First-principles data

When a (11-20) slab of trigonal AlGaInN3 (space group P3m1) (slab thickness = 9.8 Å) is calculated with HSE06@PBE, the calculated band-gap energy is 2.06 eV.
We ran PBEsol on a (110) slab of cubic PtLu2Li (space group Fm-3m) (slab thickness = 4.8 Å) and found that its calculated band-gap energy is 0.00 eV.
When a (11-20) slab of trigonal MoSnCdO6 (space group P312) (slab thickness = 10.7 Å) is calculated with revTPSS, the calculated band-gap energy is 2.04 eV.
When a (001) slab of anhydrite (CaSO4) (slab thickness = 10.5 Å) is calculated with LDA, the calculated band-gap energy is 5.49 eV.